First-principles data

r2SCAN-D4//ωB97X-D3(BJ) run on gas-phase bond fission of Si2H6 yielding Si2H5 + H (remark: not checked against measurements) finished: bond dissociation energy at 0 K = 3.58 eV
ωB97M-V//ωB97X-D3(BJ) run on gas-phase bond fission of CHCl2I yielding CHClI + Cl (remark: not checked against measurements) finished: bond dissociation energy at 0 K = 3.16 eV
B2GP-PLYP-D3(BJ)//ωB97X-D3(BJ) run on gas-phase bond fission of ZrH3Cl yielding ZrH2Cl + H (remark: not checked against measurements; a structure keeps a stray imaginary mode) finished: bond dissociation energy at 0 K = 2.97 eV
CCSD(T)//ωB97X-D3(BJ) run on gas-phase dissociation AsMe2(NCO) → AsMe2 + NCO (remark: not checked against measurements) finished: bond dissociation energy at 0 K = 3.54 eV
PBE0-D3(BJ)//ωB97X-D3(BJ) run on the gas-phase dissociation SnH2(NH2) → SnH(NH2) + H (remark: not checked against measurements) finished: bond dissociation energy at 0 K = 1.49 eV
ωB97M-V//ωB97X-D3(BJ) run on gas-phase dissociation SiCl3(NHtBu) → SiCl2(NHtBu) + Cl (remark: not checked against measurements) finished: bond dissociation energy at 0 K = 4.85 eV
B2GP-PLYP-D3(BJ)//ωB97X-D3(BJ) run on gas-phase dissociation Hf(NH2)(NMe2)2 → Hf(NH2)(NMe2) + NMe2 (remark: not checked against measurements) finished: bond dissociation energy at 0 K = 3.82 eV
ωB97M-V//ωB97X-D3(BJ) run on bond scission in a free InCl(NH3) molecule to form InCl and NH3 (remark: not checked against measurements) finished: bond dissociation energy at 0 K = 0.43 eV
CCSD(T)//ωB97X-D3(BJ) run on gas-phase bond fission of SiHFBr2 yielding SiFBr2 + H (remark: not checked against measurements) finished: bond dissociation energy at 0 K = 3.93 eV
ωB97M-V//ωB97X-D3(BJ) run on gas-phase dissociation AuMe(PH3) → AuMe + PH3 (remark: not checked against measurements) finished: bond dissociation energy at 0 K = 1.45 eV
PBE0-D3(BJ)//ωB97X-D3(BJ) run on gas-phase dissociation Mg(NH2)(OtBu) → Mg(NH2) + OtBu (remark: not checked against measurements) finished: bond dissociation energy at 0 K = 3.92 eV
PBE0-D3(BJ)//ωB97X-D3(BJ) run on gas-phase dissociation HfCpH → HfH + Cp (remark: not checked against measurements; a ground state's spin is unsure; a structure keeps a stray imaginary mode) finished: bond dissociation energy at 0 K = 4.62 eV
ωB97M-V//ωB97X-D3(BJ) run on gas-phase bond fission of WClBr3 yielding WBr3 + Cl (remark: not checked against measurements) finished: bond dissociation energy at 0 K = 3.84 eV
ωB97M-V//ωB97X-D3(BJ) run on the gas-phase dissociation AlMe3(OMe2) → AlMe3 + Me2O (remark: not checked against measurements) finished: bond dissociation energy at 0 K = 0.84 eV
B2GP-PLYP-D3(BJ)//ωB97X-D3(BJ) run on gas-phase bond fission of RuF(CO)3 yielding Ru(CO)3 + F (remark: not checked against measurements) finished: bond dissociation energy at 0 K = 3.93 eV
B2GP-PLYP-D3(BJ)//ωB97X-D3(BJ) run on the gas-phase dissociation BMe2(NMe2) → BMe2 + NMe2 (remark: not checked against measurements) finished: bond dissociation energy at 0 K = 5.23 eV